First-principles data

Within r²SCAN ΔSCF on r²SCAN+rVV10 geometries, a surface Ga atom (bonded to 3 O, and to O of the adsorbate; 0.1 Å below the adsorbate-free surface's top heavy atom) beside intact adsorbed iPrOH on adsorbate-free β-Ga2O3(010) (coverage 0.73 per nm²) (remark: its lab check passed, but had no case like this; the surface is metastable, as it has a lower form; its calibration, in a metal, may not carry over) is found to have a binding energy Eb of the gallium 2p3/2 level with respect to the vacuum level of the surface without adsorbates (calibrated to one measured line) of 1122.94 eV.

An O atom (neighbours Ga at 1.98 Å (which has 4 O), In at 2.06 Å (6 O), In at 2.09 Å (5 O); 2.55 Å from the defect) at interstitial H (charge -1; as H on metal; nearest metals Zn at 1.6 Å, Ga at 1.7 Å, Ga at 3.5 Å, In at 3.5 Å and In at 3.6 Å) in amorphous In-Ga-Zn oxide (In:Ga:Zn = 1:1:2) was studied in r2SCAN (remark: not checked against measurements; a learned potential made the glass; usually not the lowest form at this charge; without the cell's charged background, about 0.2 eV higher per unit of positive charge; with the core hole its sign may differ), where its initial-state O 1s core-level binding energy shift relative to the O average in the defect-free film equals -0.34 eV and its defect-induced initial-state shift in the O 1s binding energy of the same atom equals -1.22 eV.

P_Ta substitutional defect in amorphous Ir45Ta55 (mean over sites) was studied in RPBE on r²SCAN geometries (remark: the same calculation in r2SCAN missed its lab check; a learned potential made the glass; only 1 site gave a value; sites were chosen for an easy hop of the host's atom), where its ΔEa vs Ta self-diffusion, vacancy hop (barrier difference − binding) equals 0.47 eV.

The vacancy–strontium complex (VO–SrHf) in baddeleyite-type hafnia (on the O site with 3 Hf neighbours at a mean 2.08 Å, net spin 1 μB at charge +1 and 0 μB at charge 0) was studied in HISS (remark: one charge is never the lowest (negative U); such values missed their lab check), where its Eem^vert (e⁻ capture, initial q = +1) equals 4.07 eV.

A Cl atom (bonded to Hf; one of 4 alike) of intact adsorbed HfCl4 on amorphous Si2N2O with 1.7 NH2, 3.4 OH and 3.4 NH per nm² (coverage 0.85 per nm²) was studied in r²SCAN on r²SCAN+rVV10 geometries (remark: one small patch, and a learned potential made the glass; the surface is metastable, as it has a lower form), where its net Bader charge of the chlorine atom in the ground state equals -0.60 e, its final-state partial charge on Cl from Bader analysis, including the charge of the core hole equals 0.10 e, its increase in the adsorbate's Bader electron population with the core hole (an overestimate of the charge transfer) equals 0.13 and its highest minus lowest initial-state Cl 2p3/2 core-level shift (CLS) among like atoms equals 0.26 eV.

A free-standing (0001) slab, 1.28 nm thick, of tungsten carbide (WC) (P-6m2) (9 atomic layers, both faces W-terminated, with 6.8 O atoms/nm² adsorbed in an ordered layer on the top face) was studied in PBEsol on rescaled r²SCAN geometries (remark: this method missed its lab check on elements' work functions), where its average work function of the top and bottom surfaces equals 5.23 eV.

The hydrogen–vacancy complex (H_{i}–V_{Cd}) in cadmium telluride (CdTe) (in its lowest form at each charge) was studied in DD-r²SCAN (remark: not checked against measurements), where its relaxation volume for q = +1, EF at the VBM equals 9.7 Å³, its relaxation volume for q = +1, EF at the CBM equals 23.0 Å³, its lowest (most negative or least positive) strain derivative of the formation energy among defect orientations, (001) biaxial tension, charge state +1, Fermi level at the valence band maximum equals -47 meV/%, its (dE_f/dε_∥)_max over orientations, (001) biaxial strain, tension positive, q = +1, EF = E_VBM equals 43 meV/%, its strain sensitivity of the defect formation energy under [110] uniaxial tensile stress, signed minimum over orientations (q = +1, Fermi level at VBM) equals -28 meV/% and its max ∂E_form/∂ε for [110] uniaxial stress, tension positive, maximum taken over orientations, charge state q = +1, εF = VBM equals 35 meV/%.

Within r²SCAN ΔSCF on r²SCAN+rVV10 geometries, a Zr atom (in C9H17N2O3Zr; bonded to 2 N and 3 C, and to O of the surface) of the adsorbed product of the step O-Zr(C5H5)(NMe2)2* + O3 → O-Zr(NMe2)2(C5H5O3)* (earlier: ZrCp(NMe2)3 binds at O-H and loses NMe2 as HNMe2) on α-cristobalite SiO2(101) with 4.9 single silanols per nm² (coverage 0.61 per nm²) (remark: not checked against measurements; the product may have lower forms; less sure for a transition metal in a compound) is found to have a ΔEB(Zr 3d5/2) referenced to Zr bonded to 3 N and 5 C in gas-phase CpZr(NMe2)3 of 0.68 eV, an initial-state part of the Zr 3d5/2 shift (relative to Zr bonded to 3 N and 5 C in gaseous ZrCp(NMe2)3) of 1.13 eV and a final-state (screening) part of the Zr 3d5/2 shift (relative to Zr bonded to 3 N and 5 C in gaseous ZrCp(NMe2)3) of -0.45 eV.

A Ga atom (with a share of the trapped electrons; neighbours O at 1.95, 1.97 and 2.03 Å; nearest metal Zn at 2.41 Å; 1.56 Å from the defect) at an O vacancy (charge 0; the missing O was bonded to 2 Ga and 1 Zn; nearest metals Zn at 1.3 Å, Ga at 1.6 Å, Ga at 2.8 Å, Ga at 3.2 Å and Ga at 3.5 Å) in amorphous gallium-zinc oxide (2:1 Ga:Zn) was studied in HSE06 ΔSCF on r²SCAN geometries (remark: not checked against measurements; a learned potential made the glass; includes a lasting rearrangement of the glass), where its Ga 2p core-level binding energy shift relative to the Ga average in the defect-free film equals -0.07 eV.

the protonolysis reaction Al(NH2)Cl2(g) + NH3(g) → Al(NH2)2Cl(g) + HCl(g) was studied in PBE0-D3(BJ)//ωB97X-D3(BJ), where its enthalpy change of the reaction at 298 K equals 67.6 kJ mol⁻¹.

Within transition-state theory on r²SCAN+rVV10, the reaction Cl* + H* → HCl (ligand's removal by adsorbed hydrogen; following HCl → Cl* + H*) on Cu(111) clean surface (0.88 nm² cell) (remark: not checked against measurements; the products lie above the transition state) is found to have a base-10 logarithm of the barrier-crossing rate constant in s⁻¹ at 100 °C of -6.3, a base-10 logarithm of the barrier-crossing rate constant in s⁻¹ at 200 °C of -2.0, a base-10 logarithm of the barrier-crossing rate constant in s⁻¹ at 300 °C of 0.8 and a base-10 logarithm of the barrier-crossing rate constant in s⁻¹ at 400 °C of 2.8.

gaseous Fe(dmbd)(CO)2 (name: dicarbonyl(2,3-dimethylbutadiene)iron) was studied in binary-encounter-Bethe (BEB) theory on G0W0 levels//ωB97X-D3(BJ) (remark: not checked against measurements; a ground state's spin is unsure), where its total ionisation cross section σ_ion for 8 eV electrons equals 0.134 Å², its total ionisation cross section σ_ion for 10 eV electrons equals 0.853 Å², its total ionisation cross section σ_ion for 12 eV electrons equals 1.81 Å², its total ionisation cross section σ_ion for 15 eV electrons equals 3.85 Å², its total ionisation cross section σ_ion for 20 eV electrons equals 9.04 Å² and its total ionisation cross section σ_ion for 30 eV electrons equals 17.2 Å².

The reaction O(surface) + H2S(g) → S(surface) + H2O(g) on pristine a-Al2O3 after substitution of S for 14.4 O/nm² (1.11 nm² cell) was studied in r²SCAN+rVV10 (remark: not checked against measurements; a rebuilt layer, which a real surface needn't reach; one patch of a glass that a learned potential made; the slab may be too thin), where its mean differential reaction energy over the range from zero to this coverage equals 0.82 eV and its coverage-averaged reaction energy, 9.9 nm⁻² → this coverage equals 1.02 eV.

Within optB88-vdW//rev-vdW-DF2, the surface reaction SiH2OH_ads → SiHOH_ads + H_ads on tetragonal MoSi2(110) terminated by both Mo and Si atoms (remark: not checked against measurements) is found to have a reaction energy for separately adsorbed reactants and products of -0.10 eV.

The etch step (*Ge)2(*GeF)GeF + HF(g) → (*Ge)2GeF2 + *GeHF (HF breaking the Ge-Ge dimer bond) on F-terminated Ge(100)-(2×1) (one F per dimer atom) (1.28 nm² cell) was studied in HSE06-D3(BJ)//r²SCAN+rVV10 (remark: r2SCAN+rVV10 missed its lab check on barriers), where its E(TS) − E(adsorbed reactants) equals 1.40 eV.

Within PBEsol on HSE06 geometries, Al on Zr's site next to La on Zr's site in monoclinic ZrO2 (P21/c) (charge -1, spin 1/2, about C1 symmetry, nucleus: Zr with 7 O at 2.08 to 2.22 Å, 3.1 Å from the atom with the most spin) (remark: this charge is never the stable one; the isotropic part lacks core polarization) is found to have an anisotropic component (A∥ − A_iso)/2 of the ⁹¹Zr hyperfine tensor of 0.23 MHz.